formula & symmetry & case & method & computed bandgap of the H-filled structure [eV] \\
\hline
FeB-type TiSi & Pnma & element: H & r²SCAN & 0.00 \\